Computed values

* In2O3 in the amorphous phase, O atom (bonded to 4 In at 2.10 to 2.29 Å), defect-free, quenched sample 1: LAK on r²SCAN geometries (remark: such values missed their lab check; a learned potential made the glass) ¹⁷O QCC (C_Q) 2.70 MHz
* amorphous InGaZnO4 quenched at 3 K/ps, O atom (of a hydroxyl; neighbours In at 2.18 Å (which has 5 O), In at 2.26 Å (4 O); H at 0.975 Å; 0.98 Å from the defect) at interstitial H (charge -1; as a hydroxyl; nearest metals Ga at 2.4 Å, In at 2.5 Å, Zn at 2.6 Å, In at 2.6 Å and Ga at 3.5 Å): HSE06 on r²SCAN geometries (remark: such values missed their lab check; a learned potential made the glass; metals trap two of the electrons, and in HSE06 such forms are almost never as stable as charge +1; includes a lasting rearrangement of the glass) ¹⁷O QCC (C_Q) -5.71 MHz, quadrupole asymmetry parameter η 0.85